Calculated properties

BeCu2GeTeSe3 (space group P1)
functional: DFT (r2SCAN)
Se–neighbour distance averaged over the 4 closest atoms: 2.377 angstrom

AgHg2InSe2S2 (space group Fmm2)
functional: DFT (r2SCAN)
Se–neighbour distance averaged over the 4 closest atoms: 2.650 angstrom

Ag2ZnSiSe3S (space group Pmn21)
functional: DFT (r2SCAN)
Se–neighbour distance averaged over the 4 closest atoms: 2.521 angstrom

Hg₄STeSe₂ (space group No. 8)
functional: DFT (r2SCAN)
Se–neighbour distance averaged over the 4 closest atoms: 2.692 angstrom
Te–neighbour distance averaged over the 4 closest atoms: 2.799 angstrom

Mg2Zn4Se4STe (space group P1)
functional: DFT (r2SCAN)
Se–neighbour distance averaged over the 4 closest atoms: 2.497 angstrom

Cu₂Ga₂SeS₃ (space group No. 5)
functional: hybrid DFT (HSE06)
Se–neighbour distance averaged over the 4 closest atoms: 2.425 angstrom
S–neighbour distance averaged over the 4 closest atoms: 2.313 angstrom

Mg₂Cd₂SeS₃ (space group No. 1)
functional: DFT (r2SCAN)
Se–neighbour distance averaged over the 4 closest atoms: 2.619 angstrom

Mg₂Zn₄S₂Te₃Se (space group No. 5)
functional: DFT (r2SCAN)
Se–neighbour distance averaged over the 4 closest atoms: 2.527 angstrom
Te–neighbour distance averaged over the 4 closest atoms: 2.640 angstrom